{"compound": "Rb2MoS4", "space_group": "Pnma", "method": "r2SCAN+rVV10", "B0 [GPa]": 19}
{"compound": "YTi2O5", "space_group": "Pmmn", "method": "r2SCAN+U", "bare plasma frequency ωpl [eV]": 0.91, "RMS Fermi velocity [×10⁵ m/s]": 1.18, "resistivity–mean free path product (ρλ) [×10⁻¹⁶ Ω m²]": 81.0, "lowest free-carrier plasma energy [eV]": 0.13, "largest principal value of ωp [eV]": 1.41, "product of resistivity and electron mean free path along the most favourable axis [×10⁻¹⁶ Ω m²]": 37.7}
{"compound": "K5YbMo4O16", "space_group": "C2/c", "method": "r2SCAN", "nearest-neighbour bond length d(Mo–O) [Å]": 1.73, "nearest-neighbour bond length d(Yb–O) [Å]": 2.20, "nearest-neighbour bond length d(K–O) [Å]": 2.59}
{"compound": "In1 Mg1 Pt2", "space_group": "P4/mmm, no. 123", "method": "r2SCAN", "CIE L*": 77, "CIELAB red-green coordinate a*": 4, "colour coordinate b*": -1, "CIELAB chroma C*": 5}
{"compound": "Al4 Ba2 Ir1 Pt1", "space_group": "Amm2, no. 38", "method": "r2SCAN", "ρλ along the worst axis [×10⁻¹⁶ Ω m²]": 35.8}
{"compound": "Cs1 H6 In1 Ru1", "space_group": "P312, no. 149", "method": "r2SCAN", "mean net atomic charge of Cs from Bader analysis [e]": 0.83, "mean net atomic charge of Ru from Bader analysis [e]": 0.20, "mean net atomic charge of In from Bader analysis [e]": 1.15, "mean net atomic charge of H from Bader analysis [e]": -0.36}
{"compound": "Mn1 Te8 Ti4", "space_group": "C2/m, no. 12", "method": "r2SCAN+rVV10", "net spin moment [μ_B/atom]": 0.22}
{"compound": "Ag2 Sn1 Y2", "space_group": "P4/mbm, no. 127", "method": "r2SCAN", "spectral position of the reflectivity minimum [nm]": 500, "minimum reflectance of the dip [%]": 49}
{"compound": "ordered SrMg₂.₅Zn₁.₅", "space_group": "Cmc2₁, no. 36", "method": "r2SCAN", "mean net atomic charge of Sr from Bader analysis [e]": 1.24, "mean net atomic charge of Mg from Bader analysis [e]": 1.00, "mean net atomic charge of Zn from Bader analysis [e]": -2.49}
{"compound": "Al1 C2 Si1 V4", "space_group": "P-6m2, no. 187", "method": "r2SCAN", "imaginary dielectric function ε2 (interband only) at 0.5 eV": 62, "imaginary dielectric function ε2 (interband only) at 0.75 eV": 25, "imaginary dielectric function ε2 (interband only) at 1 eV": 24, "imaginary dielectric function ε2 (interband only) at 1.25 eV": 25, "imaginary dielectric function ε2 (interband only) at 1.5 eV": 27, "imaginary dielectric function ε2 (interband only) at 2 eV": 17}
{"compound": "Al1 Se1", "space_group": "P-6m2, no. 187", "method": "r2SCAN+rVV10", "energy above the convex hull [meV/atom]": 11, "cohesive energy Ec [eV per atom]": 4.04, "mass density [g/cc]": 3.52}
{"compound": "As1 U1", "space_group": "Pm-3m, no. 221", "method": "r2SCAN", "DOS-weighted average of E − EF over occupied As 4p states [eV]": -2.72}
{"compound": "O1 Se1 Sn1 Sr1", "space_group": "Pnma, no. 62", "system": "119Sn Mössbauer spectroscopy", "method": "r2SCAN+rVV10", "Sn IS vs. CaSnO₃ or SnO₂ [mm/s]": 2.78, "Sn Mössbauer ΔEQ [mm/s]": 2.27, "Vzz(Sn) [×10²¹ V/m²]": -27.4, "ηQ(Sn)": 0.09}
{"compound": "Ir7 P4 Sc3", "space_group": "C2/m, no. 12", "method": "r2SCAN", "DOS(EF) [per eV per atom]": 0.33}
{"compound": "O12 Sc6 Se1", "space_group": "R-3, no. 148", "method": "r2SCAN", "energy separation between the two highest valence bands [eV]": 0.00}
{"compound": "In1 Mg2 Pt2", "space_group": "C2/c, no. 15", "method": "r2SCAN", "absolute value of the nuclear quadrupole coupling constant of indium [MHz]": 315, "In NQR frequency ν_NQR (highest line) [MHz]": 52.5}
{"compound": "CsNa2SbS4", "space_group": "I-42m", "method": "HSE06", "computed band gap Eg [eV]": 3.56}
{"compound": "ordered Hf₀.₈Zr₀.₂Fe", "space_group": "P4/mmm, no. 123", "method": "r2SCAN", "nearest-neighbour bond length d(Hf–Fe) [Å]": 2.72, "nearest-neighbour bond length d(Zr–Fe) [Å]": 2.74}
{"compound": "scheelite-type RbReO₄", "method": "r2SCAN shifted to the HSE06 gap", "direct optical absorption onset E_onset at 1 μm⁻¹ [eV]": 5.96, "computed absorption onset relative to the band gap [eV]": 0.14, "direct optical absorption onset E_onset at 10 μm⁻¹ [eV]": 6.02, "direct optical absorption coefficient α at λ = 589 nm [per μm]": 0.00, "theoretical maximum power conversion efficiency of a 0.5 μm thick solar cell from direct absorption [%]": 0.0}
{"compound": "B1 Ba2 Ir2 Si2", "space_group": "C2/m, no. 12", "method": "r2SCAN", "Vzz(B) [×10²¹ V/m²]": -2.80, "ηQ(B)": 0.10, "absolute value of the nuclear quadrupole coupling constant of boron [MHz]": 2.75, "B NQR frequency ν_NQR (highest line) [MHz]": 1.38}
{"compound": "Mg3 Pd5", "space_group": "Cmmm, no. 65", "method": "r2SCAN", "DOS(EF) [per eV per atom]": 0.29}
{"compound": "Cl3 Li1 V1", "space_group": "C2/m, no. 12", "method": "r2SCAN+U", "nearest-neighbour bond length d(Li–Cl) [Å]": 2.32, "nearest-neighbour bond length d(V–Cl) [Å]": 2.48}
{"compound": "YInPo2", "space_group": "R-3m", "method": "r2SCAN+rVV10", "CIE L*": 73, "CIELAB red-green coordinate a*": -3, "colour coordinate b*": -6, "CIELAB chroma C*": 6}
{"compound": "InTe2", "space_group": "Cmcm", "method": "r2SCAN+rVV10", "real dielectric function ε1(633 nm)": 9.8, "imaginary dielectric function ε2(633 nm)": 21}
{"compound": "Na1 O12 Sb3 Sr4", "space_group": "P2₁/c, no. 14", "method": "r2SCAN", "electron effective mass at 7° from the normal to the bc plane [m_0]": 0.46, "b-axis electron effective mass [m_0]": 0.51, "me* at 7° from c [m_0]": 0.54}
{"compound": "C₃H₃F₃LiNO₃S", "space_group": "P2₁/c, no. 14", "method": "r2SCAN+rVV10", "mean atoms-in-molecules (AIM) basin volume for F [Å³]": 15.0}
{"compound": "Pt1 V5", "space_group": "C2/m, no. 12", "method": "r2SCAN", "imaginary dielectric function ε2 (interband only) at 3 eV": 26, "imaginary dielectric function ε2 (interband only) at 5 eV": 8.2}
{"compound": "La3CoSn", "space_group": "P-1", "method": "r2SCAN", "remark": "metallic, and in good metals electrons carry most of the heat", "Pugh ratio (K/G)": 2.41, "compressional wave velocity [km/s]": 3.15, "S-wave velocity VS [km/s]": 1.63, "average speed of sound [km/s]": 1.82, "Debye temp. [K]": 177, "κ_min [W/(m K)]": 0.38}
{"compound": "Li3 Np1 Te6 Y2", "space_group": "C2/m, no. 12", "method": "r2SCAN+rVV10", "magnetic polarization J [T]": 0.13}
{"compound": "Ga4 Ni1 Pt1 Sc2", "space_group": "Amm2, no. 38", "method": "r2SCAN", "mean atoms-in-molecules (AIM) basin volume for Sc [Å³]": 11.3, "mean atoms-in-molecules (AIM) basin volume for Ni [Å³]": 16.2, "mean atoms-in-molecules (AIM) basin volume for Pt [Å³]": 23.8, "mean atoms-in-molecules (AIM) basin volume for Ga [Å³]": 16.6}
{"compound": "As1 Cd3 Cl3", "space_group": "Pnma, no. 62", "method": "r2SCAN+rVV10 shifted to the HSE06 gap", "long-wavelength limit of the optical refractive index n∞": 2.17, "high-frequency dielectric constant": 4.72, "refractive index n (λ = 589 nm)": 2.30, "long-wavelength birefringence": 0.054, "birefringence at 589 nm": 0.050, "direct optical absorption onset E_onset at 1 μm⁻¹ [eV]": 2.71}
{"compound": "ScSe2", "space_group": "P-1", "method": "r2SCAN+rVV10", "G [GPa]": 18.9, "Young modulus [GPa]": 47.7, "Poisson ratio": 0.26, "mass density [g/cc]": 4.46, "bulk modulus B [GPa]": 30.0, "elastic anisotropy (universal index)": 3.6}